DFT results

Q: What does r²SCAN+D3(BJ) give for ZnSn₂CuO₄ in No. 99 (at 2 GPa)?
A: The calculated bandgap energy is 0.00 eV.

Q: What does r2SCAN give for Cs₂FCl in No. 166 ((0001)-plane biaxial strain: -1.2%)?
A: The calculated bandgap energy is 5.61 eV.

Task: estimate the PBE result for SnIn₂NiAu₄ in No. 25.
Answer: calculated bandgap energy 0.00 eV

Q: What does PBE+D3(BJ) give for an atomically thin sheet of GaInS₂ (ε_yy = +3%, other strain components zero, y in-plane and ⊥ shortest lattice vector)?
A: The calculated bandgap energy is 1.68 eV.

Task: estimate the PBE0@PBE result for an atomically thin sheet of ZrHfS₄ (uniaxial strain of +2% in the sheet plane, transverse to the shortest primitive vector).
Answer: calculated bandgap energy 2.89 eV

Q: What does GW (G0W0@PBE) give for NbS₂Cl₂ in No. 12?
A: The calculated bandgap energy is 2.58 eV.
When NbS2Cl2 (C2/m) is measured, the band gap is 1.89 eV (single crystal, 298 K, indirect, optical absorption).

Q: What does HSE06@PBE give for Sn₅CdO₆ in No. 8?
A: The calculated bandgap energy is 0.87 eV.

Q: What does PBE give for WCrN₂ in No. 44?
A: The calculated bandgap energy is 0.00 eV.

Task: estimate the WC result for Nb₂HfN₃ in No. 164 (at 7.5 GPa).
Answer: calculated bandgap energy 0.00 eV

Task: estimate the HSE06 result for NbPb₂AlO₆ in No. 25.
Answer: calculated bandgap energy 2.81 eV

Q: What does HSE06@PBE give for wurtzite MgO in No. 186 ([112̄0], [11̄00] shear strain component = +1.5%)?
A: The calculated bandgap energy is 5.07 eV.
Experiment gives unstrained MgO (Fm-3m) a band gap of 7.8 eV (direct).

Q: What does LDA give for SnVS₃Se in No. 156 ([112̄0], [11̄00] shear strain component = +3.6%)?
A: The calculated bandgap energy is 0.00 eV.